InRuSc<sub>2</sub> in P4/mmm, (100) top surface, current along [010], single crystal with fully diffuse surfaces | r²SCAN + a Boltzmann size-effect model (remark: not checked against measurements; its bulk resistivity comes from a calculation that missed its lab check) | line resistivity at 295 K (5 nm CD, aspect ratio 1) 36.8 micro-ohm cm | line resistivity at 295 K (10 nm CD, aspect ratio 1) 28.3 micro-ohm cm | line resistivity at 295 K (20 nm CD, aspect ratio 1) 23.4 micro-ohm cm
Cu<sub>3</sub>Sn in P6<sub>3</sub>/mmc, (10-10) top surface, current along [0001], single crystal with fully diffuse surfaces | r²SCAN + a Boltzmann size-effect model (remark: not checked against measurements; its bulk resistivity comes from a calculation that missed its lab check) | line resistivity at 295 K (5 nm CD, aspect ratio 1) 23.6 micro-ohm cm | line resistivity at 295 K (10 nm CD, aspect ratio 1) 14.9 micro-ohm cm | line resistivity at 295 K (20 nm CD, aspect ratio 1) 10.4 micro-ohm cm
ditantalum silicide in I4/mcm, averaged over orientations, single crystal with fully diffuse surfaces | r²SCAN + a Boltzmann size-effect model (remark: not checked against measurements; its bulk resistivity comes from a calculation that missed its lab check) | line resistivity at 295 K (5 nm CD, aspect ratio 1) 71.7 micro-ohm cm | line resistivity at 295 K (10 nm CD, aspect ratio 1) 54.2 micro-ohm cm | line resistivity at 295 K (20 nm CD, aspect ratio 1) 45.6 micro-ohm cm | line resistivity at 295 K (50 nm CD, aspect ratio 1) 40.8 micro-ohm cm
LuSi in Cmcm, averaged over orientations, single crystal with fully diffuse surfaces | r²SCAN + a Boltzmann size-effect model (remark: not checked against measurements; its bulk resistivity comes from a calculation that missed its lab check) | line resistivity at 295 K (5 nm CD, aspect ratio 1) 95.4 micro-ohm cm | line resistivity at 295 K (10 nm CD, aspect ratio 1) 62.5 micro-ohm cm | line resistivity at 295 K (20 nm CD, aspect ratio 1) 46.1 micro-ohm cm | line resistivity at 295 K (50 nm CD, aspect ratio 1) 36.7 micro-ohm cm
CrB-type AlHf, (001) top surface, current along [100], single crystal with fully diffuse surfaces | r²SCAN + a Boltzmann size-effect model (remark: not checked against measurements; its bulk resistivity comes from a calculation that missed its lab check) | line resistivity at 295 K (5 nm CD, aspect ratio 1) 22.1 micro-ohm cm | line resistivity at 295 K (10 nm CD, aspect ratio 1) 18.0 micro-ohm cm | line resistivity at 295 K (20 nm CD, aspect ratio 1) 16.0 micro-ohm cm
B20 cobalt monosilicide in P2<sub>1</sub>3, averaged over orientations, single crystal with fully diffuse surfaces | r²SCAN + a Boltzmann size-effect model (remark: not checked against measurements; its bulk resistivity comes from a calculation that missed its lab check; leaves out conduction by topological surface states) | line resistivity at 295 K (5 nm CD, aspect ratio 1) 351 micro-ohm cm | line resistivity at 295 K (10 nm CD, aspect ratio 1) 224 micro-ohm cm | line resistivity at 295 K (20 nm CD, aspect ratio 1) 153 micro-ohm cm | line resistivity at 295 K (50 nm CD, aspect ratio 1) 105 micro-ohm cm
niobium tin carbide MAX phase, (11-20) top surface, current along [1-100], single crystal with fully diffuse surfaces | r²SCAN + a Boltzmann size-effect model (remark: not checked against measurements; its bulk resistivity comes from a calculation that missed its lab check) | line resistivity at 295 K (5 nm CD, aspect ratio 1) 28.0 micro-ohm cm | line resistivity at 295 K (10 nm CD, aspect ratio 1) 21.2 micro-ohm cm | line resistivity at 295 K (20 nm CD, aspect ratio 1) 17.6 micro-ohm cm
AuCuSn in I4/mmm, (111) top surface, current along [1-10], single crystal with fully diffuse surfaces | r²SCAN + a Boltzmann size-effect model (remark: not checked against measurements; its bulk resistivity comes from a calculation that missed its lab check) | line resistivity at 295 K (5 nm CD, aspect ratio 1) 22.8 micro-ohm cm | line resistivity at 295 K (10 nm CD, aspect ratio 1) 15.8 micro-ohm cm | line resistivity at 295 K (20 nm CD, aspect ratio 1) 12.4 micro-ohm cm
LiPd<sub>2</sub>Sn in Fm-3m, averaged over orientations, single crystal with fully diffuse surfaces | r²SCAN + a Boltzmann size-effect model (remark: not checked against measurements; its bulk resistivity comes from a calculation that missed its lab check; the phonons aren't converged; the lattice has imaginary phonons at 295 K in one or more functionals) | line resistivity at 295 K (5 nm CD, aspect ratio 1) 26.1 micro-ohm cm | line resistivity at 295 K (10 nm CD, aspect ratio 1) 17.7 micro-ohm cm | line resistivity at 295 K (20 nm CD, aspect ratio 1) 13.4 micro-ohm cm | line resistivity at 295 K (50 nm CD, aspect ratio 1) 10.7 micro-ohm cm
Cu<sub>2</sub>La in P6/mmm, (0001) top surface, current in that plane and perpendicular to [11-20], single crystal with fully diffuse surfaces | r²SCAN + a Boltzmann size-effect model (remark: not checked against measurements; its bulk resistivity comes from a calculation that missed its lab check) | line resistivity at 295 K (5 nm CD, aspect ratio 1) 34.0 micro-ohm cm | line resistivity at 295 K (10 nm CD, aspect ratio 1) 24.9 micro-ohm cm | line resistivity at 295 K (20 nm CD, aspect ratio 1) 20.4 micro-ohm cm
gallium in Cmcm, (010) top surface, current along [100], single crystal with fully diffuse surfaces | r²SCAN + a Boltzmann size-effect model (remark: not checked against measurements; the lattice has imaginary phonons at 295 K in one or more functionals) | line resistivity at 295 K (5 nm CD, aspect ratio 1) 23.7 micro-ohm cm | line resistivity at 295 K (10 nm CD, aspect ratio 1) 18.2 micro-ohm cm | line resistivity at 295 K (20 nm CD, aspect ratio 1) 15.3 micro-ohm cm
YRu2Si2 in I4/mmm, (110) top surface, current in that plane and perpendicular to [1-11], single crystal with fully diffuse surfaces | r²SCAN + a Boltzmann size-effect model (remark: not checked against measurements; its bulk resistivity comes from a calculation that missed its lab check) | line resistivity at 295 K (5 nm CD, aspect ratio 1) 43.9 micro-ohm cm | line resistivity at 295 K (10 nm CD, aspect ratio 1) 29.8 micro-ohm cm | line resistivity at 295 K (20 nm CD, aspect ratio 1) 22.8 micro-ohm cm
CrB-type calcium monosilicide in Cmcm, (110) top surface, current in that plane and perpendicular to [001], single crystal with fully diffuse surfaces | r²SCAN + a Boltzmann size-effect model (remark: not checked against measurements; its bulk resistivity comes from a calculation that missed its lab check) | line resistivity at 295 K (5 nm CD, aspect ratio 1) 187 micro-ohm cm | line resistivity at 295 K (10 nm CD, aspect ratio 1) 123 micro-ohm cm | line resistivity at 295 K (20 nm CD, aspect ratio 1) 91.2 micro-ohm cm
Ag<sub>5</sub>Sr in P6/mmm, (0001) top surface, current along [11-20], single crystal with fully diffuse surfaces | r²SCAN + a Boltzmann size-effect model (remark: not checked against measurements; its bulk resistivity comes from a calculation that missed its lab check) | line resistivity at 295 K (5 nm CD, aspect ratio 1) 35.7 micro-ohm cm | line resistivity at 295 K (10 nm CD, aspect ratio 1) 23.1 micro-ohm cm | line resistivity at 295 K (20 nm CD, aspect ratio 1) 16.5 micro-ohm cm
L21 AlPd<sub>2</sub>Sc, (001) top surface, current along [110], single crystal with fully diffuse surfaces | r²SCAN + a Boltzmann size-effect model (remark: not checked against measurements; its bulk resistivity comes from a calculation that missed its lab check; the lattice has imaginary phonons at 295 K in one or more functionals) | line resistivity at 295 K (5 nm CD, aspect ratio 1) 44.0 micro-ohm cm | line resistivity at 295 K (10 nm CD, aspect ratio 1) 31.9 micro-ohm cm | line resistivity at 295 K (20 nm CD, aspect ratio 1) 26.1 micro-ohm cm
B19 IrW, (101) top surface, current in that plane and perpendicular to [010], single crystal with fully diffuse surfaces | r²SCAN + a Boltzmann size-effect model (remark: not checked against measurements; its bulk resistivity comes from a calculation that missed its lab check) | line resistivity at 295 K (5 nm CD, aspect ratio 1) 28.4 micro-ohm cm | line resistivity at 295 K (10 nm CD, aspect ratio 1) 19.9 micro-ohm cm | line resistivity at 295 K (20 nm CD, aspect ratio 1) 15.7 micro-ohm cm